formula  space group  system  theory  shear modulus [GPa]  Young's modulus [GPa]
orthorhombic Sr₂Sn intermetallic  Pnma  -  DFT-r2SCAN  16  40
MnCd2In4Pb2  C2/m  -  DFT-r2SCAN  10  28
triclinic HfO₇P₂  P1̄  -  DFT-r2SCAN  51  112
hexagonal Ni₃GaTe₂ (nickel gallium telluride)  P6₃/mmc  -  DFT-r2SCAN  22  58
Li2CuSi  F-43m  -  DFT-r2SCAN  56  134
triclinic Mg₃Ni₄O₈ (magnesium nickel oxide)  P1  -  r2SCAN+U  101  253
trigonal NiTiTe₂ (nickel titanium telluride)  P3̄m1  treated as non-magnetic  DFT-r2SCAN  48.1  123
Heusler HfRu₂Sn  -  -  r2SCAN+rVV10  126  319
trigonal Ge₃S₂Se  P3m1  -  DFT-r2SCAN  18  45
orthorhombic Ag₂O₃Si  Pca2₁  -  r2SCAN+rVV10  12  36
Ti2NiSi2  C2/m  -  DFT-r2SCAN  80  207
orthorhombic AsCoS  Pca2₁  -  r2SCAN+rVV10  123  290